With r2SCAN, we obtain for a cubic Ti$_{8}$CN$_{7}$(311) slab in Fm-3m (terminated by a half layer of Ti, with 4 N beneath) an E$_{vac}$ − E$_{F}$ of 2.6 eV.

Calculations on a monoclinic Sc$_{5}$Rh(001) slab in C2/m (Sc-terminated, with Sc and Sc beneath) with r2SCAN yield an E$_{vac}$ − E$_{F}$ of 3.0 eV.

With r²SCAN with HSE06 band edges, we obtain for the point defect H$_{\mathrm{i}}$ in rhombohedral Ba$_{7}$Zr(BO$_{3}$)$_{6}$ in R-3 a (+1/-1) thermodynamic transition level above the valence band edge of 3.35 eV and a (+1/-1) thermodynamic transition level below the conduction band edge of 2.39 eV.

Calculations on a CaFe2O4-type strontium indate(101) slab (terminated by O (out of InO), with O, In (out of InO) and Sr beneath) with r2SCAN yield a theoretical energy gap at the surface of 1.30 eV.